Calculated properties

Al1 N3 Si1 Sr1 in P21, #4 | r2SCAN+rVV10 | shear modulus: 102 GPa | Young's modulus: 256 GPa
rock-salt strontium telluride | r2SCAN meta-GGA | shear modulus: 22 GPa | Young's modulus: 56 GPa
Mg1 Rh1 Ti1 in P4/nmm, #129 | r2SCAN+rVV10 | shear modulus: 70 GPa | Young's modulus: 171 GPa
Nb8 Rh1 in R-3, #148 | r2SCAN meta-GGA | shear modulus: 46 GPa | Young's modulus: 127 GPa
Zr3C2 in R-3m | DFT (PBEsol) | shear modulus: 80 GPa | Young's modulus: 204 GPa
C4 Ti3 W1 in R-3m, #166 | DFT (PBEsol) | shear modulus: 214 GPa | Young's modulus: 519 GPa
N24 Re1 Si17 in Pm, #6 | r2SCAN meta-GGA | shear modulus: 118 GPa | Young's modulus: 305 GPa
CdZn3Se4 in I-42m | r2SCAN meta-GGA | shear modulus: 25 GPa | Young's modulus: 66 GPa
B1 Ni1 Ta1 in Cmcm, #63 | r2SCAN meta-GGA | shear modulus: 165 GPa | Young's modulus: 412 GPa
Ca1 Fe2 O8 P2 in P21/c, #14 | r2SCAN+U | shear modulus: 46 GPa | Young's modulus: 118 GPa
C1 Se1 Y2 in R-3m, #166 | r2SCAN+rVV10 | shear modulus: 75 GPa | Young's modulus: 182 GPa
Ba1 Bi1 Ce1 O6 Sr1 in P-1, #2 | r2SCAN+rVV10 | shear modulus: 52 GPa | Young's modulus: 135 GPa
B1 Mg1 in R-3m, #166 | r2SCAN meta-GGA | shear modulus: 65 GPa | Young's modulus: 158 GPa
Ir1 Pt1 Te3 in R-3m, #166 | r2SCAN+rVV10 | shear modulus: 28 GPa | Young's modulus: 74 GPa
Gd2 Pt1 in Pnma, #62 | r2SCAN meta-GGA | shear modulus: 20 GPa | Young's modulus: 56 GPa
ScPt in Pnma | r2SCAN meta-GGA | shear modulus: 39 GPa | Young's modulus: 107 GPa
SrLaMnTaO6 in Pc | r2SCAN meta-GGA | shear modulus: 64 GPa | Young's modulus: 169 GPa
Co4 Mn1 Si2 V1 in R-3m, #166 | r2SCAN meta-GGA | shear modulus: 121 GPa | Young's modulus: 309 GPa
W2Al3Ge in P1 | r2SCAN meta-GGA | shear modulus: 103 GPa | Young's modulus: 259 GPa
In2SeS5 in P1 | r2SCAN+rVV10 | shear modulus: 9 GPa | Young's modulus: 23 GPa
Ga2 Ti1 in I41/amd, #141 | DFT (PBEsol) | shear modulus: 77 GPa | Young's modulus: 189 GPa
Dy2SeS in R3m | r2SCAN+rVV10 | shear modulus: 58 GPa | Young's modulus: 144 GPa
Nb1 Te8 Ti4 in C2/m, #12 | r2SCAN meta-GGA | shear modulus: 29 GPa | Young's modulus: 72 GPa
Mn1 Si16 Zr15 in C2, #5 | DFT-LDA | shear modulus: 95 GPa | Young's modulus: 237 GPa
Au1 Se3 Th4 in I4/mmm, #139 | r2SCAN+rVV10 | shear modulus: 42 GPa | Young's modulus: 111 GPa
Mg1 Te5 Zn4 in I-4m2, #119 | r2SCAN+rVV10 | shear modulus: 22 GPa | Young's modulus: 56 GPa
Be15 Fe1 O16 in Cm, #8 | r2SCAN meta-GGA | shear modulus: 140 GPa | Young's modulus: 345 GPa
Bi3 Sr4 in I-43d, #220 | DFT (PBEsol) | shear modulus: 16 GPa | Young's modulus: 40 GPa
Ge1 O4 Sn1 in Cmmm, #65 | r2SCAN meta-GGA | shear modulus: 118 GPa | Young's modulus: 302 GPa
MnSb2O6 in P-31m | r2SCAN+rVV10 | shear modulus: 62 GPa | Young's modulus: 162 GPa
pyrochlore bismuth iridate | r2SCAN+rVV10 | shear modulus: 90 GPa | Young's modulus: 236 GPa
C2 Nb1 Ta2 in R-3m, #166 | DFT (PBEsol) | shear modulus: 170 GPa | Young's modulus: 425 GPa